Computed values

a Sc$_6$SiS$_5$(010) slab (C2/m) (5.5-Å-thick slab) was studied in r2SCAN, where its surface energy per unit area equals 1.1 J m⁻².
a HfZr$_3$NbN$_5$(010) slab (Imm2) (6.8-Å-thick slab) was studied in SevenNet-l3i5 (machine-learned potential), where its surface energy per unit area equals 1.2 J m⁻².
Within PBEsol, a LiMgH$_3$(11$\bar{2}$0) slab (R$\bar{3}$) (9.9-Å-thick slab) is found to have an E$_{vac}$ − E$_{VBM}$ of 5.3 eV.
Within r2SCAN, a Ti substitutional on Al (Ti$_{Al}$) in chalcopyrite CuAlS$_2$ (1/8 substitution) is found to have an a-axis length of 5.291 angstrom, a cell length c of 10.59 angstrom, a ⟨d$_{NN}$⟩ (dopant site, 4-fold coordination) of 2.361 angstrom and a relative change in mean atomic volume of 0.867 %.
Nb$_2$VAu$_2$ (I4/mmm) was studied in BLYP, where its DOS within ~0.2 eV of E$_F$ equals 0.844 states/eV per atom.
an AgCuNiSn(10$\bar{1}$0) slab (R$\bar{3}$m) (3.8-Å-thick slab) was studied in r2SCAN, where its vacuum work function equals 4.0 eV.
A neutral Mg vacancy in RbMgBO3 (P213) (24-atom cell) was studied in r2SCAN+SOC, where its total spin moment per cell equals 2 Bohr magnetons, its max. atomic spin moment m$_s$ equals 0.324 Bohr magnetons and its maximum magnitude of the site-projected orbital moment equals 0.003 Bohr magnetons.
Within r2SCAN, Ti$_4$Nb$_4$Mo$_7$Pb (Imma) (distant dopant pair) is found to have a DOS within ~0.4 eV of E$_F$ of 0.939 states/eV per atom.
Within HSE06, a Mg$_4$Pd$_5$Au(110) slab (P4/mmm) (9.1-Å-thick slab) is found to have a calculated band gap of 0.0 eV.
A Hf substitutional on Zr (Hf$_{Zr}$) (site 5 of 7) in Zr$_7$TaC$_4$N$_4$ (Pm) (7.14% Hf substitution) was studied in HISS, where its DOS within ~0.4 eV of E$_F$ equals 0.219 states/eV per atom.
Within r2SCAN+D3(BJ), a Rh substitutional on Si (Rh$_{Si}$) in A15 Mo$_3$Si (Pm$\bar{3}$n) (1/8 substitution) is found to have a DOS within ~0.4 eV of E$_F$ of 0.497 states/eV per atom.
Within PET-OMAD-S (machine-learned potential), a Li$_2$SrGeS$_4$(100) slab (I$\bar{4}$2m) (13.0-Å-thick slab) is found to have a surface energy per unit area of 0.4 J m⁻².
Within HSE06, a neutral O interstitial (O$_{i}$) in NaBaNb$_2$O$_6$ (Cmmm) (periodic cell with 30 atoms) is found to have a DOS within ~0.4 eV of E$_F$ of 0.101 states/eV per atom.
A two-dimensional crystal of AuAlClBr$_3$ (P1) (2 monolayers) was studied in HSE06+D3, where its calculated minimum direct band gap equals 4.423 eV.
rock-salt GaN (Fm$\bar{3}$m) was studied in MN12-SX, where its calculated largest energy gap near the Fermi level equals 2.121 eV and its calculated electronic gap between occupied and empty levels equals 2.121 eV. As measured, GaN (P63mc) has a band gap of 3.39 eV (300 K).
CaC$_{12}$ (P6/mmm) was studied in HSE12s, where its DOS within ~0.4 eV of E$_F$ equals 0.161 states/eV per atom.